formula; space group; theory; result
Co2Ni2Pt; C2/m; r²SCAN; "avg. Bader vol. (Co) 10.3 Å³; avg. Bader vol. (Ni) 10.6 Å³; avg. Bader vol. (Pt) 16.9 Å³"
NaH₅P₂O₆; Cc, No. 9; r²SCAN; cell volume per atom 10 Å³ per atom
ScBi₂Li₃S₆; C2/m, No. 12; r²SCAN; "Sc–S nearest-neighbor distance 2.62 Å; Li–S nearest-neighbor distance 2.67 Å; Bi–S nearest-neighbor distance 2.79 Å"
Ti4RhPt3; Pm; r²SCAN; "Ti–Rh nearest-neighbor distance 2.51 Å; Ti–Pt nearest-neighbor distance 2.56 Å"
RuFe₂Nb; F4̄3m, No. 216; r²SCAN; formation energy from the elements -0.1 eV per atom
Ir₂RhFe; Pmm2, No. 25; r²SCAN; "mean net atomic charge of Fe from Bader analysis 0.73 e; mean net atomic charge of Rh from Bader analysis -0.18 e; mean net atomic charge of Ir from Bader analysis -0.27 e"
Cu3Au-type Cu₃Pt; -; r²SCAN; "real part ε1 of the complex permittivity for 633 nm light -10; ε″(633 nm) 19"
Al₂VTi; P4/mmm, No. 123; r²SCAN; "interband contribution to ε2 at 3 eV 13; interband contribution to ε2 at 5 eV 7.6"
Pu₃Ca₅N₈; R3̄m, No. 166; r²SCAN; "avg. Bader vol. (Ca) 12.2 Å³; avg. Bader vol. (Pu) 16.2 Å³; avg. Bader vol. (N) 15.9 Å³"
Zn₂La₃Ge; P3̄m1, No. 164; r²SCAN; "avg. Bader vol. (La) 24.8 Å³; avg. Bader vol. (Zn) 26.0 Å³; avg. Bader vol. (Ge) 32.6 Å³"
RhInLa₂O₆; P2₁/c, No. 14; r2SCAN shifted to the HSE06 gap; "refractive index n for 589 nm light polarised at 51° to the c axis 2.27; n (λ = 589 nm, E at 16° to a) 2.29; b-axis refractive index at 589 nm 2.30"
PtNi₂Sc₂; P4/mbm, No. 127; r²SCAN; cell volume per atom 15 Å³ per atom
SnIrFeTi; F4̄3m, No. 216; r²SCAN; "interband contribution to ε2 at 0.5 eV 47; interband contribution to ε2 at 0.75 eV 27; interband contribution to ε2 at 1 eV 18; interband contribution to ε2 at 1.25 eV 22; interband contribution to ε2 at 1.5 eV 23; interband contribution to ε2 at 2 eV 19"
NiTlCsF₆; Imma, No. 74; r2SCAN+U; formation energy from the elements -2.4 eV per atom
Pt2Ge; P4/nmm; r²SCAN; "free-carrier plasma energy without interband screening 3.33 eV; lowest bare plasma energy over all polarisations 2.64 eV; lowest bulk plasmon energy 16.25 eV; negative of the ratio of the real to the imaginary part of the permittivity at 633 nm 0.13; solar-weighted absorptance of an optically thick sample 42 %; visible light transmittance of a 10 nm film 25 %"
La₅Si₂As₂; Cmce, No. 64; r2SCAN+rVV10; "Drude plasma frequency 1.78 eV; rms band velocity at the Fermi level 2.13 ×10⁵ m/s; ρλ 36.1 ×10⁻¹⁶ Ω m²; smallest principal plasma frequency 1.59 eV; largest principal plasma frequency 1.89 eV; resistivity–mean free path product along the best axis 32.1 ×10⁻¹⁶ Ω m²"